1. TiCu<sub>4</sub>Te<sub>2</sub>S<sub>2</sub> [#42]: PET-OMAD-S (machine-learned potential) arithmetic mean of the Voigt and Reuss shear moduli 30.14 GPa, VRH Young's modulus 79.22 GPa, ω<sub>max</sub>(Γ) of the simulation cell 376.9 cm-1, formation energy referenced to the I-42m phases of Cu<sub>4</sub>TiS<sub>4</sub> and Cu<sub>4</sub>TiTe<sub>4</sub> 33.13 meV atom⁻¹, Voigt-Reuss-Hill Poisson ratio ν<sub>VRH</sub> 0.314, polycrystalline longitudinal elastic wave velocity v<sub>l</sub> 4.374 km s⁻¹
2. Sc2GaAl2N5 [R3m]: SevenNet-0+D3(BJ) (machine-learned potential) elastic stiffness coefficient c<sub>44</sub> 124.2 GPa, Voigt-Reuss-Hill Poisson ratio ν<sub>VRH</sub> 0.288, polycrystalline longitudinal elastic wave velocity v<sub>l</sub> 8.994 km s⁻¹, transverse wave speed c<sub>T</sub> in a polycrystalline solid 4.907 km s⁻¹, Θ<sub>D</sub> (elastic) 766.4 K
3. In<sub>6</sub>P<sub>3</sub>NSb<sub>2</sub> [#156]: PET-OMat-S (machine-learned potential) V/N 27.7 Å^3/atom
4. CdLi<sub>2</sub>Br<sub>4</sub> [#111]: DFT (PBEsol) lowest Γ-point phonon frequency excluding acoustic modes (imaginary reported as negative) 44.51 cm-1, average high-frequency dielectric constant 3.249, polarization-averaged long-wavelength refractive index 1.802, birefringence (n<sub>e</sub> − n<sub>o</sub>) 0.007
5. ZrRb<sub>2</sub>Br<sub>6</sub> [#87]: GW (G₀W₀@HSE06) calculated minimum direct band gap 5.326 eV
6. NiTi<sub>6</sub>As<sub>2</sub> [#189]: DFT (PBEsol) elastic stiffness coefficient c<sub>33</sub> 217.4 GPa, elastic stiffness coefficient c<sub>44</sub> 102.0 GPa, Voigt-Reuss-Hill Poisson ratio ν<sub>VRH</sub> 0.261, polycrystalline longitudinal elastic wave velocity v<sub>l</sub> 6.662 km s⁻¹, transverse wave speed c<sub>T</sub> in a polycrystalline solid 3.790 km s⁻¹, Θ<sub>D</sub> (elastic) 506.8 K
7. Al<sub>3</sub>NPAs [#44], uniaxial strain ε = -1% along [010]: DFT (r2SCAN) V/N 17.0 Å^3/atom
8. ZrCoF<sub>6</sub> [#148]: hybrid DFT (HSE06) net magnetization 0.38 μ_B/atom
9. Cu2Ga2STe3 [C2]: DFT (LDA) (remark: doubtful: the gap is so narrow that the bands may be inverted) m<sub>e</sub>* 0.05 m0
10. Ca<sub>3</sub>As<sub>2</sub>P [#189], +1.5% strain along the [0001] axis, no transverse cell relaxation: DFT (r2SCAN) (remark: doubtful: the gap is so narrow that the bands may be crossed or inverted) calculated minimum direct band gap 1.221 eV
11. GaIn<sub>2</sub>Te<sub>3</sub> [#164], ε<sub>biax</sub> = -2% in the (0001) plane: DFT (PBEsol) DOS within ~0.2 eV of E<sub>F</sub> 0.376 states/eV per atom, directionally averaged bare plasma frequency 6.312 eV, Drude ħω_p (ab-plane component) 6.309 eV, directionally averaged resistivity–mean free path product 12.88 10⁻¹⁶ Ω m², in-plane ρλ product 12.98 10⁻¹⁶ Ω m², c-axis resistivity–mean free path product 12.69 10⁻¹⁶ Ω m²
12. Cu<sub>2</sub>Ni<sub>3</sub>Co [#10]: EAM (force field) lowest Γ-point phonon frequency excluding acoustic modes (imaginary reported as negative) 114.4 cm-1